According to r²SCAN, In on C's site in C (Fd-3m) (charge +1, 2 unpaired electrons) (remark: rough, as its spin state depends on the k-points) has a minimum indium–carbon separation r_min of 1.88 Å, a radial force constant of the shortest In–C pair of 32.1 eV/Å², an In–C distance (2nd to 4th nearest C atoms) of 1.93 Å and an In–C stretching force constant for the 2nd to 4th nearest C atoms of 20.1 eV/Å².